First-principles data

Q: What does DFT (PBEsol) give for RbCeS₂ (space group R3̄m) (+1.2% uniaxial strain along [1-100])?
A: The lowest optical phonon frequency at Γ (imaginary shown as negative) is 70.44 1/cm.

Task: estimate the DFT (r2SCAN) result for MgAg₂Al₂ (space group C2/m) (+2.4% biaxial strain in the (001) plane).
Answer: longest Ag bond length in the first coordination shell 3.166 Å

Q: What does DFT (PBEsol) give for Ca3ZnO (space group Pm-3m)?
A: The bulk modulus B is 51 GPa.

Task: estimate the DFT (r2SCAN) result for titanium dioxide(B) (space group C2/m).
Answer: enthalpy of formation -3.3 eV per atom
Experiment gives TiO2 (phase not stated) a formation enthalpy of -944.7 kJ/mol (298 K).

Q: What does DFT (PBEsol) give for YNiB₂ (space group Amm2) (+2.25% uniaxial strain along [100])?
A: The lowest optical phonon frequency at Γ (imaginary shown as negative) is 141.0 1/cm.

Q: What does DD-r²SCANH give for Y4Si3GeO14 (space group Pm)?
A: The calculated lowest direct band-gap energy E_dir is 8.238 eV.

Q: What does OFR2 give for Hf2Mo (space group I4/mmm) (on the lattice of Nb2Mo)?
A: The D(E) averaged from about 0.2 eV below to about 0.2 eV above EF is 1.325 states/eV per atom and the average Fermi velocity is 3.595 10⁵ m/s.

Task: estimate the DFT-LDA result for Li₂HgI₄ (space group P4̄2m).
Answer: calculated lowest direct band-gap energy E_dir 1.416 eV